First-principles data

NaS2 (I-42d), N on S's site, site 16e at 0.12 0.65 0.65, in the growth that favours it most
functional: r2SCAN with HSE06 band edges
formation energy at the VBM for charge state +1: 1.88 eV
formation energy at the VBM for charge state 0: 2.68 eV
formation energy at the VBM for charge state -1: 4.66 eV

SiC, S migration by the vacancy mechanism, 4H, on Si's site, paired with a vacancy of Si, charge -2
functional: r2SCAN
remark: this method missed its lab check
migration energy barrier Em within the (0 0 1) plane: 4.53 eV

o'-P2O5 (Pnma, No. 62), O_i defect
functional: HSE06
(1+/0) thermodynamic transition level above the valence band edge: 1.42 eV
(1+/0) thermodynamic transition level below the conduction band edge: 6.01 eV
(0/1-) thermodynamic transition level above the valence band edge: 3.33 eV
(0/1-) thermodynamic transition level below the conduction band edge: 4.11 eV
(1-/2-) thermodynamic transition level above the valence band edge: 3.46 eV
(1-/2-) thermodynamic transition level below the conduction band edge: 3.98 eV

V7Ge (Pm-3, No. 200), (100) face, outermost layer V, subsurface 3 V
functional: r2SCAN
vacuum work function: 3.9 eV

MgVO2 (R-3m, No. 166), (10-14) face, outermost layer MgVO2, subsurface MgVO2, from the bulk band edges
functional: r2SCAN+U
electron affinity: -0.2 eV

Hf2N2Se (P63/mmc, No. 194), Hf_i defect
functional: r2SCAN with HSE06 band edges
remark: further charges may be stable
number of unpaired electrons per defect of charge +4: 0.00
number of unpaired electrons per defect of charge +3: 1

Ba2InSbO6 (Fm-3m, No. 225), Si_Sb defect, Δμ at the growth limit of lowest defect ΔHf
functional: r2SCAN with HSE06 band edges
remark: further charges may be stable
formation energy at the VBM for charge state 0: 3.42 eV
formation energy at the VBM for charge state -1: 4.77 eV

CH3NH3AsO2·H2O (P21, No. 4), (001) face, outermost layer H, subsurface O
functional: r2SCAN+rVV10
mean tensile surface stress (τ11 + τ22)/2: 0.1 N/m

Sn3GeO8 (Immm, No. 71), Ge_Sn defect, Wyckoff position 4f (0.25, 0.5, 0)
functional: r2SCAN with HSE06 band edges
number of unpaired electrons per defect of charge +1: 1
number of unpaired electrons per defect of charge 0: 0.00

wurtzite GaN, S_N-Cd_Ga pair
functional: r2SCAN
(1+/0) thermodynamic transition level above the valence band edge: -0.11 eV

akimotoite (MgSiO3), Si_Mg defect
functional: r2SCAN with HSE06 band edges
zero-phonon line for hole capture in charge state +1: 5.56 eV
lattice reorganization energy λ (h⁺ capture, initial q = +1): 2.45 eV
avg. phonon energy (h⁺ capture at q = +1): 65 meV
Huang–Rhys factor (lower bound) for hole capture in the +1 charge state: 37.7
classical hole capture barrier (q = +1): 0.99 eV
free-to-bound emission peak (radiative hole capture, initial q = +1): 3.11 eV

CaNbO3 (R3c, No. 161), (10-11) face, outermost layer O, subsurface Nb, O and Ca and, on the other side, outermost layer O, subsurface Ca
functional: r2SCAN
average surface energy of the two slab faces: 1.55 J/m^2
mean surface stress (fxx + fyy)/2 (tension positive): -0.4 N/m